First-principles data

Within r2SCAN, YPt5As in P4/mmm is found to have an electronic density of states near the Fermi level (within about 0.4 eV) of 0.251 states/eV per atom. Within LDA, HfPd14Ag in P4/mmm, No. 123 is found to have an electronic density of states near the Fermi level (within about 0.4 eV) of 1.172 states/eV per atom. A neutral Ga vacancy (V_Ga) (next to 6 Ga and 8 Rh) in ScRh4Ga3 in Pmmm, No. 47 (32-atom supercell) was studied in r2SCAN+SOC, where its electronic density of states near the Fermi level (within about 0.4 eV) equals 0.270 states/eV per atom. A Be-on-Sn substitution (Be_Sn) in Ti5Sn3 in P6_3/mcm, No. 193 (1/12 substitution) was studied in HSE06, where its electronic density of states near the Fermi level (within about 0.4 eV) equals 0.492 states/eV per atom. A Cr-on-Co substitution (Cr_Co) in C15 TiCo2 in Fd-3m, No. 227 (6.25% Cr-doped) was studied in PBEsol, where its electronic density of states near the Fermi level (within about 0.4 eV) equals 1.355 states/eV per atom. γ-Nb5Si3 was studied in WC, where its electronic density of states near the Fermi level (within about 0.4 eV) equals 0.720 states/eV per atom. Pd2MnTe4 in I4_1/amd, No. 141 was studied in HSE03, where its electronic density of states near the Fermi level (within about 0.4 eV) equals 0.548 states/eV per atom, its spin polarisation near the Fermi level equals -17.09 % and its highest spin magnetic moment among all atomic sites equals 4.470 μ_B. Cl substituting for O in La2Y2Ge2O in I4/mmm (1 in 5) was studied in HSE12 (remark: doubtful: the average over energy may be far from the value at the Fermi level itself, and can even change the other way), where its electronic density of states near the Fermi level (within about 0.4 eV) equals 0.592 states/eV per atom. Within HSE06, an Ag-on-Ni substitution (Ag_Ni) (8-fold site) in Ni3Sb2As2 in P2_1/c, No. 14 (1/12 substitution) is found to have an electronic density of states near the Fermi level (within about 0.4 eV) of 0.383 states/eV per atom. Within r2SCAN+D3(BJ), VGa2O4 in Imma, No. 74 is found to have an electronic density of states near the Fermi level (within about 0.4 eV) of 0.314 states/eV per atom and a highest spin magnetic moment among all atomic sites of 2.224 μ_B. Within PBEsol, In4N2AsSb in Pmm2, No. 25 is found to have an electronic density of states near the Fermi level (within about 0.4 eV) of 0.259 states/eV per atom. MgNiSi in Pnma, No. 62 was studied in LDA, where its electronic density of states near the Fermi level (within about 0.4 eV) equals 0.371 states/eV per atom. Ti3AuC in Cmcm, No. 63 was studied in rev-vdW-DF2, where its electronic density of states near the Fermi level (within about 0.4 eV) equals 0.789 states/eV per atom. Within r2SCAN, RbTl4AgO2S in P4/mmm is found to have an electronic density of states near the Fermi level (within about 0.4 eV) of 0.153 states/eV per atom. Within HSE06, Ba2S in P4/nmm, No. 129 is found to have an electronic density of states near the Fermi level (within about 0.4 eV) of 0.629 states/eV per atom. Within r2SCAN, a Sn-on-Ta substitution (Sn_Ta) (site 1 of 2) in TiTaC in R3m, No. 160 (1/8 substitution) is found to have an electronic density of states near the Fermi level (within about 0.4 eV) of 0.602 states/eV per atom. A Pb-on-Pd substitution (Pb_Pd) in MoSi2-type Ti2Pd (1/9 substitution) was studied in r2SCAN, where its electronic density of states near the Fermi level (within about 0.4 eV) equals 0.758 states/eV per atom. Within MVS, a neutral Au vacancy (V_Au) in Pt5Au4 in I4/mmm, No. 139 (27-atom supercell) is found to have an electronic density of states near the Fermi level (within about 0.4 eV) of 0.767 states/eV per atom. Within rMS-RPBEl, Ir2Pt in I4/mmm, No. 139 is found to have an electronic density of states near the Fermi level (within about 0.4 eV) of 1.185 states/eV per atom. Within HSE06, Sc10Ga3As3 in P-62m, No. 189 is found to have an electronic density of states near the Fermi level (within about 0.4 eV) of 0.440 states/eV per atom. Within OFR2, La2Ru3Ni in R-3m, No. 166 is found to have an electronic density of states near the Fermi level (within about 0.4 eV) of 0.931 states/eV per atom. Within PBEsol, a neutral Pu vacancy (V_Pu) in PuRh3 in Pm-3m, No. 221 (32-atom supercell) (remark: doubtful) is found to have an electronic density of states near the Fermi level (within about 0.4 eV) of 2.004 states/eV per atom, a spin polarisation near the Fermi level of 57.96 % and a M_tot per cell of 21.97 μ_B. Within TM, Sn substituting for Mg in MgRhSb in F-43m (1 in 8) is found to have an electronic density of states near the Fermi level (within about 0.4 eV) of 0.553 states/eV per atom. Within optPBE-vdW, a Bi-on-Te substitution (Bi_Te) (site 1 of 2) in TiTe2 in P6_3mc, No. 186 (1/16 substitution) is found to have an electronic density of states near the Fermi level (within about 0.4 eV) of 0.577 states/eV per atom.